DFT results

With r²SCAN+rVV10+SOC, we obtain for a Sn_Al center in monoclinic Ti₅ZnAl₂ [C2/m] (substituted fraction x = 1/8) a near-Fermi-level density of states (DOS, window half-width ≈ 0.4 eV) of 0.945 states/eV per atom.
Calculations on the (010) surface plane of monoclinic LaTl₅Te₄ [C2/m] (9.2 Å thick) with r²SCAN yield a surface energy σ of 0.31 J/m².
Calculations on a Cd_In center in monoclinic Pt₄In [C2/c] (substituted fraction x = 1/6) with optB88-vdW (remark: doubtful: it includes the strain energy of another functional's geometry) yield a substitutional energy of 0.49 eV.
Calculations on a neutral Ag-on-Zn antisite in LaAg2Zn [R-3m] (32-atom cell, from the pure elements) with r²SCAN+D3(BJ) yield a formation enthalpy of 0.14 eV.
Calculations on a neutral Ir vacancy in IrNi3Si2 [Pmc21] (24-atom cell, from the pure elements) with LDA (remark: doubtful: it includes the strain energy of another functional's geometry) yield a formation enthalpy of 1.76 eV.
With vdW-DF3-opt1, we obtain for the (100) surface plane of tetragonal HfMo₂Ga₂ [P4/mbm] (10.3 Å thick) a calculated band gap of 0.00 eV.
With r²SCAN, we obtain for tetragonal Rb₂VF₂Br₄ [I4/mmm] an E_form of -2.16 eV atom⁻¹.
With r²SCAN, we obtain for a neutral Nᵢ center in tetragonal TaNb₂Ir [P4₂/mmc] (supercell of 32 atoms) (remark: doubtful: the cell's symmetry or starting geometry may have kept it from a lower structure) a displacement d_max of the most displaced host atom of 0.129 Å.